DFT results

Q: What does PBE+D3 give for MgHg2Te3 (I-4m2)?
A: The volume per atom is 35 Å³ per atom.

Q: What does PBEsol give for hexagonal IrAl3 (P63/mmc, #194) (-4.5% isotropic strain within the (0001) plane)?
A: The volume per atom is 14 Å³ per atom.